First-principles data

Within r2SCAN+rVV10, (0001)-oriented AlN with NH₂ (θ = 0.75) and NH₃ (θ = 0.25) preadsorbed on separate top Al atoms, plus HF adsorbed at an areal density of 4.0 × 10¹⁴ cm⁻² (surface unit cell of 1.00 nm²) (remark: the polar slab has an unscreened field) is found to have an initial mean Bader charge on lifted surface N with 1 bonds to added H of -1.49 e and a mean q_Bader(N) after modification, lifted surface N bonded to 1 added H atoms of -1.13 e. Within B3LYP-D4/C-PCM, the aqueous oxidation of the Si-Si bond of SiH3-SiH3 (a cluster model of silicon) by HO2⁻ (3 extra explicit H2O, [etchant] = 1 M, multistep oxidation pathway) (remark: this method missed its lab check) is found to have a G(top) − G(bottom) at 25 °C for the two points that set the ωB97M-V barrier of 59.7 kJ/mol. Within LAK on r2SCAN geometries, a Zn atom (bonded to 4 O; 3.36 Å from the defect) at an O vacancy (charge +2; the missing O was bonded to 4 Zn; nearest metals Zn at 2.2 Å, Zn at 2.3 Å, Zn at 2.5 Å, Zn at 2.6 Å and Zn at 2.7 Å) in a-InGaZnO (In:Ga:Zn = 1:3:6) (remark: such values missed their lab check; a learned potential made the glass) is found to have a ⁶⁷Zn C_Q of 21.4 MHz. Within PBEsol on r2SCAN+rVV10 geometries, La in place of Hf paired with a vacancy of O at the 180° domain wall on (010) in polar orthorhombic (Pca21) Hf0.5Zr0.5O2 (with the tetragonal pattern kept and the polar layers in register, cations ordered in planes that alternate along c, charge +1, defect at (0, 0, 0) and (-0.25, -0.25, -0.25) of the non-polar parent's cell, 3-fold O site, one defect per 53 Å² of wall, wall moving with oxygen staying in its cation tetrahedron) (remark: not checked against measurements) is found to have an intrinsic domain-wall motion barrier (no defect) for the same wall area of 0.127 eV. Within r2SCAN+rVV10, the band of the antisymmetric Hf-Cl stretch of Cl bonded to Hf (2 modes per cell) at the reacting site after the step HfCl4 → HfCl3* + Cl* on clean (111) surface of aluminum (1.1 nm² supercell) (remark: such values missed their lab check in r2SCAN+rVV10; the product may have lower forms) is found to have an intensity-weighted harmonic frequency ΣI_iω_i/ΣI_i of 359 cm-1. the gas-phase reaction MoO2Cl2 + H2 → MoO2HCl + HCl was studied in transition-state theory on CCSD(T)//PBE0-D3(BJ) (remark: not checked against measurements), where its log10(k′/s⁻¹), with k′ the pseudo-first-order rate constant at 100 Pa co-reactant and 200 °C equals -11.9, its log10(k′/s⁻¹), with k′ the pseudo-first-order rate constant at 100 Pa co-reactant and 300 °C equals -9.1 and its log10(k′/s⁻¹), with k′ the pseudo-first-order rate constant at 100 Pa co-reactant and 400 °C equals -7.1. Within CCSD(T)//ωB97X-D3(BJ), gaseous c-C3F6O (name: hexafluoropropylene oxide) (remark: not checked against measurements) is found to have a first adiabatic ionization energy (cation relaxes to a rearranged structure) of 10.78 eV, an adiabatic electron affinity (rearranged anion) of 1.77 eV and a VDE of the rearranged anion of 5.24 eV. Within DFT (PBEsol), the Rh adatom on fcc Rh(110) (ideal cut) (remark: not checked against measurements) is found to have a ΔEf (bulk reference) of 0.62 eV. Ti_2/CH₃–Si(111) (one CH₃ on each top-layer Si atom) (lowest-energy structure found, unreacted with the surface) was studied in DFT (PBEsol) (remark: the same calculation in r2SCAN+rVV10 missed its lab check; may include a change of the surface itself; an atom lies within the surface; rests on an intact structure that is metastable against reacting with the surface; the flat form isn't level), where its energy per atom relative to the bulk metal equals 2.86 eV and its cohesive energy per atom of the adsorbed cluster, including its bonding to the surface, vs. free atoms (positive = bound) equals 2.97 eV. the breaking of the Si-Ge bond in a cluster model of SiGe, SiH₂(OH)-Ge(GeH₃)₃, on reaction with OH⁻ in the aqueous phase (microsolvated by 3 extra waters, 1 mol/L etchant, associative route) was studied in ωB97M-V/C-PCM//B3LYP-D4 (remark: this method missed its lab check), where its Gibbs free energy of the reactant complex relative to the separated reactants at 25 °C equals -12.2 kJ/mol, its G_rel of the 1st TS (forming Si–O bond, 25 °C, zero at separated reactants) equals 39.3 kJ/mol, its relative Gibbs energy of intermediate 1 (adduct, 25 °C, separated reactants = 0) equals 7.0 kJ/mol, its Gibbs energy at 25 °C of the second transition state, where the silicon–germanium bond breaks, referenced to infinitely separated reactants equals 14.1 kJ/mol, its Gibbs free energy of the second intermediate (bond cleaved, new group on the central atom) relative to the separated reactants at 25 °C equals -70.2 kJ/mol and its TS3 free energy referenced to the free reactants (H transfer, 25 °C) equals -28.2 kJ/mol. Within r2SCAN on r2SCAN+rVV10 geometries, an N atom (in C6H16NSi; bonded to 2 C and Si; accepting an H bond from O) of the adsorbed product of the step O-H* + SiMe3(NEt2) → O-SiMe2(NEt2)* + CH4 on amorphous SiO2 with 4.1 OH per nm² (coverage 0.69 per nm²) (remark: one small patch, and a learned potential made the glass; the surface is metastable, as it has a lower form; the product may have lower forms) is found to have a ground-state Bader charge of N of -1.51 e, a final-state Bader charge of N, including the core-hole charge of -1.32 e and an extra electrons in the adsorbate's Bader volumes with the core hole relative to the ground state (overestimate of charge transfer) of 0.12. Within r2SCAN meta-GGA, a Ga atom (bonded to 6 O; 3.79 Å from the defect) at interstitial H (charge +1; as a hydroxyl; nearest metals Zn at 2.3 Å, In at 2.5 Å, Zn at 2.6 Å, Ga at 2.6 Å and Zn at 2.8 Å) in a-InGaZnO₄ (remark: not checked against measurements; a learned potential made the glass; without the cell's charged background, about 0.2 eV higher per unit of positive charge; with the core hole its sign may differ) is found to have an initial-state Ga 1s core-level shift (CLS) from the mean Ga binding energy in the defect-free film of 0.17 eV and an initial-state Ga 1s core-level binding energy shift relative to the same atom in the defect-free structure of 0.01 eV. Within CCSD(T)//ωB97X-D3(BJ), the gas-phase ion-pair formation e⁻ + SiH2(vinyl) → SiH2⁻ + C2H3⁺ + e⁻ (remark: not checked against measurements) is found to have an Eth (thermochemical, 0 K) of 10.71 eV. Within CCSD(T)//ωB97X-D3(BJ), gaseous SiHCl (name: chlorosilylene) is found to have a vertical ionization energy of 9.53 eV, a first adiabatic ionization energy of 9.17 eV and an AEA of 1.13 eV. The impurity-diffusion jump of one germanium atom into a neighboring tantalum vacancy in Ta [Im3̄m] (hop length 2.86 Å, hop vector (0.5, 0.5, 0.5) in units of the lattice vectors a, b, c) was studied in RPBE (remark: not checked against measurements), where its migration energy Em equals 0.33 eV. Within ωB97M-V//ωB97X-D3(BJ), gaseous Co(allyl)(CO) (name: (allyl)(carbonyl)cobalt) is found to have a GS spin multiplicity of 3.